First-principles data

Calculations on polar orthorhombic (Pca21) HfO2 with Sm on 18.8% of the cation sites and compensating vacancies on 4.69% of the O sites (stress-free, one quasi-random Hf26Sm6O61 cell, single domain, axis 1 the long one and 3 along the polarization as counted from fluorite) with r2SCAN (remark: not checked against measurements; the polar phase is strongly distorted) yield a piezoelectric tensor component e33 of -0.54 C m⁻², a piezoelectric tensor component e31 of -0.50 C m⁻², a piezoelectric tensor component e32 of -0.47 C m⁻², a piezoelectric tensor component e15 of 0.14 C m⁻² and a piezoelectric tensor component e24 of 0.57 C m⁻².

Calculations on Cr-doped polar orthorhombic HfO2 (Pca2₁) with Cr on 18.8% of cation sites and charge-compensating vacancies on 4.69% of O sites (at zero stress, single quasirandom Hf26Cr6O61 supercell without domain walls, tensor axes: 1 long axis, 3 along P (P = 0 in fluorite)) with LDA (remark: not checked against measurements) yield a piezoelectric tensor component e33 of -1.46 C m⁻², a piezoelectric tensor component e31 of -0.46 C m⁻², a piezoelectric tensor component e32 of -0.89 C m⁻², a piezoelectric tensor component e15 of -0.28 C m⁻² and a piezoelectric tensor component e24 of 0.50 C m⁻².

Calculations on wurtzite GaN alloyed with Mg and Ta at 25% and 12.5% of the cation sites, respectively (no applied stress, one SQS realization with cell contents Ga30Mg12Ta6N48, uniformly poled (one domain)) with HSE06 (remark: not checked against measurements) yield a piezoelectric tensor component e33 of 1.17 C m⁻², a piezoelectric tensor component e31 of -0.38 C m⁻², a piezoelectric tensor component e15 of -0.23 C m⁻² and a thin-film piezoelectric stress constant e31,f (clamped) of -0.83 C m⁻².

With PBEsol, we obtain for Y-doped polar orthorhombic ZrO2 (Pca2₁) with Y on 12.5% of cation sites and charge-compensating vacancies on 3.12% of O sites (at zero stress, single quasirandom Zr28Y4O62 supercell without domain walls, tensor axes: 1 long axis, 3 along P (P = 0 in fluorite)) (remark: not checked against measurements; a more distorted form of the stress-free polar phase is lower) a piezoelectric tensor component e33 of -0.97 C m⁻², a piezoelectric tensor component e31 of -0.25 C m⁻², a piezoelectric tensor component e32 of -1.15 C m⁻², a piezoelectric tensor component e15 of 0.02 C m⁻² and a piezoelectric tensor component e24 of 0.81 C m⁻².

Calculations on wurtzite AlN alloyed with Ca and Zr at 16.7% and 16.7% of the cation sites, respectively ((0001) growth plane, -2% biaxial strain, one quasi-random Al32Ca8Zr8N48 simulation cell, free of domain walls) with r2SCAN (remark: not checked against measurements) yield a piezoelectric tensor component e33 of 1.27 C m⁻², a piezoelectric tensor component e31 of -0.86 C m⁻², a piezoelectric tensor component e15 of -0.49 C m⁻² and a thin-film piezoelectric stress constant e31,f (clamped) of -1.45 C m⁻².

Calculations on polar orthorhombic (Pca21) Hf0.25Zr0.75O2 with Sc on 6.25% of the cation sites and compensating vacancies on 1.56% of the O sites (stress-free, one quasi-random Zr23Hf7Sc2O63 cell, single domain, axis 1 the long one and 3 along the polarization as counted from fluorite) with HSE06 (remark: not checked against measurements) yield a piezoelectric tensor component e33 of -1.17 C m⁻², a piezoelectric tensor component e31 of -1.68 C m⁻², a piezoelectric tensor component e32 of -1.54 C m⁻², a piezoelectric tensor component e15 of -0.27 C m⁻² and a piezoelectric tensor component e24 of 0.59 C m⁻².

Calculations on polar orthorhombic HfO2 (space group Pca2_1) with 6.25% of the cations replaced by Y and 6.25% by Nb ((001) film, -2% biaxial strain, Hf28Y2Nb2O64 SQS cell, single domain, axis 1 = long axis, axis 3 ∥ P (fluorite reference)) with r²SCAN+rVV10 (remark: not checked against measurements) yield a piezoelectric tensor component e33 of -0.82 C m⁻², a piezoelectric tensor component e31 of -0.95 C m⁻², a piezoelectric tensor component e32 of -1.52 C m⁻², a piezoelectric tensor component e15 of -0.03 C m⁻² and a piezoelectric tensor component e24 of 0.84 C m⁻².

Calculations on ZrO2:Y (Pca2₁, Y on 12.5% of cation sites, 3.12% of O sites vacant for charge balance), dopants filling adjacent (010) cation planes in turn (unstressed Zr28Y4O62 supercell, single-domain, long axis labelled 1, positive 3 along the polarization relative to the fluorite parent phase) with HSE06 (remark: not checked against measurements; the polar phase is strongly distorted; functionals disagree widely) yield a piezoelectric tensor component e33 of -0.36 C m⁻².

Calculations on La-doped polar orthorhombic Hf0.5Zr0.5O2 (Pca2₁) with La on 6.25% of cation sites and charge-compensating vacancies on 1.56% of O sites ((111) film, +3% biaxial strain, Hf15Zr15La2O63 SQS cell, single domain, axis 1 = long axis, axis 3 ∥ P (fluorite reference)) with PBEsol (remark: not checked against measurements) yield a piezoelectric tensor component e33 of -2.67 C m⁻², a piezoelectric tensor component e31 of -4.59 C m⁻², a piezoelectric tensor component e32 of -3.75 C m⁻², a piezoelectric tensor component e15 of -0.53 C m⁻² and a piezoelectric tensor component e24 of 0.79 C m⁻².

Calculations on wurtzite Al0.75Sc0.25N in which Zn replaces 6.25% of the cations and 2.08% of the N sites are left vacant for charge compensation (no applied stress, one SQS realization with cell contents Al33Sc12Zn3N47, uniformly poled (one domain)) with LDA (remark: not checked against measurements) yield a piezoelectric tensor component e33 of 2.24 C m⁻², a piezoelectric tensor component e31 of -0.68 C m⁻², a piezoelectric tensor component e15 of -0.32 C m⁻² and a thin-film piezoelectric stress constant e31,f (clamped) of -1.94 C m⁻².

With PBEsol, we obtain for polar orthorhombic HfO2 (space group Pca2_1) with 12.5% of the cations replaced by In and 12.5% by Nb (at zero stress, single quasirandom Hf24In4Nb4O64 supercell without domain walls, tensor axes: 1 long axis, 3 along P (P = 0 in fluorite)) (remark: not checked against measurements) a piezoelectric tensor component e33 of -1.55 C m⁻², a piezoelectric tensor component e31 of -2.38 C m⁻², a piezoelectric tensor component e32 of -1.60 C m⁻², a piezoelectric tensor component e15 of -0.36 C m⁻² and a piezoelectric tensor component e24 of 0.70 C m⁻².

With r2SCAN, we obtain for Sr-doped polar orthorhombic Hf0.5Zr0.5O2 (Pca2₁) with Sr on 3.12% of cation sites and charge-compensating vacancies on 1.56% of O sites ((111) film, -3% biaxial strain, Zr16Hf15SrO63 SQS cell, single domain, axis 1 = long axis, axis 3 ∥ P (fluorite reference)) (remark: not checked against measurements) a piezoelectric tensor component e33 of -2.25 C m⁻², a piezoelectric tensor component e31 of -1.26 C m⁻², a piezoelectric tensor component e32 of -2.17 C m⁻², a piezoelectric tensor component e15 of -0.15 C m⁻² and a piezoelectric tensor component e24 of 0.74 C m⁻².

Calculations on Ba-doped polar orthorhombic ZrO2 (Pca2₁) with Ba on 3.12% of cation sites and charge-compensating vacancies on 1.56% of O sites ((001) film, 0% biaxial strain, Zr31BaO63 SQS cell, single domain, axis 1 = long axis, axis 3 ∥ P (fluorite reference)) with r2SCAN (remark: not checked against measurements) yield a piezoelectric tensor component e33 of -1.42 C m⁻², a piezoelectric tensor component e31 of -1.91 C m⁻², a piezoelectric tensor component e32 of -2.04 C m⁻², a piezoelectric tensor component e15 of -0.33 C m⁻² and a piezoelectric tensor component e24 of 0.64 C m⁻².

With PBEsol, we obtain for Sc-doped polar orthorhombic Hf0.5Zr0.5O2 (Pca2₁) with Sc on 6.25% of cation sites and charge-compensating vacancies on 1.56% of O sites ((001) film, +2% biaxial strain, Hf15Zr15Sc2O63 SQS cell, single domain, axis 1 = long axis, axis 3 ∥ P (fluorite reference)) (remark: not checked against measurements) a piezoelectric tensor component e33 of -1.88 C m⁻², a piezoelectric tensor component e31 of -2.54 C m⁻², a piezoelectric tensor component e32 of -1.75 C m⁻², a piezoelectric tensor component e15 of -0.51 C m⁻² and a piezoelectric tensor component e24 of 0.52 C m⁻².

Calculations on wurtzite GaN alloyed with Ca and Sn at 8.33% and 8.33% of the cation sites, respectively (no applied stress, one SQS realization with cell contents Ga40Ca4Sn4N48, uniformly poled (one domain)) with r²SCAN+rVV10 (remark: not checked against measurements) yield a piezoelectric tensor component e33 of 1.01 C m⁻², a piezoelectric tensor component e31 of -0.47 C m⁻², a piezoelectric tensor component e15 of -0.36 C m⁻² and a thin-film piezoelectric stress constant e31,f (clamped) of -0.80 C m⁻².

With r²SCAN+rVV10, we obtain for polar orthorhombic (Pca21) HfO2 with Al on 12.5% of the cation sites and Ta on 12.5% of the cation sites (stress-free, one quasi-random Hf24Al4Ta4O64 cell, single domain, axis 1 the long one and 3 along the polarization as counted from fluorite) (remark: not checked against measurements) a piezoelectric tensor component e33 of -2.19 C m⁻², a piezoelectric tensor component e31 of -3.85 C m⁻², a piezoelectric tensor component e32 of -2.05 C m⁻², a piezoelectric tensor component e15 of -0.67 C m⁻² and a piezoelectric tensor component e24 of 0.36 C m⁻².